| Compound | Case | Functional | Remark | (0/−) acceptor level below the conduction band [eV] | (−/2−) double acceptor level below the conduction band [eV] | (0/2−) transition level above the valence band [eV] | (0/−) acceptor level above the valence band [eV] | (−/2−) double acceptor level above the valence band [eV] |
|---|---|---|---|---|---|---|---|---|
| O interstitial in low-density amorphous InGaZnO4 (5.53 g/cm³) | site hosting a peroxo group at defect charge 0, one O bound to two In (2.29, 2.29 Å) and the other to three In (2.12, 2.22, 2.31 Å) | HSE06 (relaxed in HSE06) | a learned potential made the glass; not checked against measurements, and a related check on crystals missed; one site in one model | 1.07 | 1.42 | 1.18 | 1.35 | 1.00 |